Formula & Space group & Case & Theory & Remark & Result \\
\hline
the 180° domain wall on (21-30) in wurtzite Al0.667Y0.333N & - & an IDB* with a kink every 2½ cells, whose step moves those kinks, one random arrangement of 216 sites & HSE06 on r²SCAN+rVV10 geometries & not checked against measurements & wall energy 207 mJ/m² \\
Ti at the Σ3 (111)[1-10] symmetric tilt grain boundary (coherent twin) in fcc Ir & - & substituting for Ir, 3.12 solute atoms per nm² & PBEsol + Landauer transport & the same calculation in r2SCAN missed its lab check on pure metals' clean boundaries; may not be converged & specific resistance added to the clean boundary's 0.236 fΩ m²; specific resistance 0.333 fΩ m²; mean electron reflection probability 38.9 %; Landauer conductance per area 1.168 ×10¹⁵ S/m² \\
4H-SiC & P63mc & Si on C's site next to interstitial H, 4H polytype, charge +1, Cs symmetry, local vibrational mode: the 2nd highest of 3 & HSE06 at r²SCAN's lattice & - & harmonic wavenumber 1054 cm-1 \\
gas-phase reaction Mo(OEt)4 → Mo(OH)(OEt)3 + C2H4 & - & - & ωB97M(2)//PBE0-D3(BJ) & not checked against measurements; a ground state's spin is unsure & reaction enthalpy at 298 K 66.8 kJ/mol \\
N-decorated O vacancy near the interface of amorphous Al$_2$O$_3$ on amorphous InGaZn$_4$O$_7$ & - & d$_{int}$ = 1.9 Å (in a-Al$_2$O$_3$, from interface #1) & DFT-r2SCAN & one site in one model; includes a wider rearrangement of the stack; the same calculation in HSE06 missed its lab check & transition level above valence band of amorphous InGaZn4O7 (+4/0) 0.89 eV \\
gas-phase oxidative addition IrCp(CO) + H2 → IrH2Cp(CO) & - & - & collision theory for hard spheres 5 Å across & not checked against measurements; no saddle was found, and the real rate may be far lower; needs a change of spin, so may be far slower; may be far slower at low pressure & log10 of an upper bound on the rate constant in cm³ molecule⁻¹ s⁻¹ (100 °C, singlet path, high-pressure limit) -8.8; log10 of an upper bound on the rate constant in cm³ molecule⁻¹ s⁻¹ (200 °C, singlet path, high-pressure limit) -8.8; log10 of an upper bound on the rate constant in cm³ molecule⁻¹ s⁻¹ (300 °C, singlet path, high-pressure limit) -8.7; log10 of an upper bound on the rate constant in cm³ molecule⁻¹ s⁻¹ (400 °C, singlet path, high-pressure limit) -8.7 \\
pair of neutral Cu and Pt atoms in vacuum & - & energy: CM frame, scattering: classical, potential: repulsive part, state: lowest found & scalar-relativistic MP2 & not checked against measurements; less sure, as one determinant describes the pair poorly & momentum-transfer cross section (at 100 eV) 4.37 Å² \\
Si(100)-2×1:H, with a single H on every dimer atom & - & reaction Si-H* + HfCl4 → Si-HfCl3* + HCl, 1.18 nm² supercell & rev-vdW-DF2//r²SCAN+rVV10 & not checked against measurements & reaction energy (from the separated reactants to the adsorbed products) 1.01 eV; reaction energy (from the separated reactants to the separated products) 1.35 eV; desorption energy of the gaseous product 0.34 eV \\
adsorbed AlH$_2$Cl on Al-terminated RuAl(100) & - & - & rev-vdW-DF2 & this method missed its lab check on binding energies & harmonic free energy of adsorption at 10 Pa (200 °C) -1.09 eV; harmonic free energy of adsorption at 10 Pa (300 °C) -0.82 eV; harmonic free energy of adsorption at 10 Pa (400 °C) -0.56 eV \\
amorphous Al2O3 with 7.2 OH per nm² & - & full inhibitor layer of 1,2,4-triazole (bound by triazole + OH* → C2H2N3* + H2O), 1.11 nm² cell, 2.7 molecules per nm² & r²SCAN+rVV10 & another form might fill its gaps; one patch of a glass that a learned potential made; sensitive to the site; some protons have moved; the slab has a lower form & mean length of the N-Al bonds to the surface 1.97 Å; mean Bader charge of a molecule's largest adsorbed fragment -0.58 e; change in the cell's dipole moment from the uninhibited surface (positive if its positive end points outward) -0.35 e Å \\
reaction CHCCHCCH* + O* → CHCCHCC* + OH* on the Ru(0001) surface & - & - & r²SCAN+rVV10//rev-vdW-DF2 & not checked against measurements & reaction energy (each species adsorbed separately) 0.83 eV \\
BN & F-43m & As on B's site & DD-RSH-CAM & a further charge may be stable & highest stable charge 2 e; lowest stable charge 0.00 e \\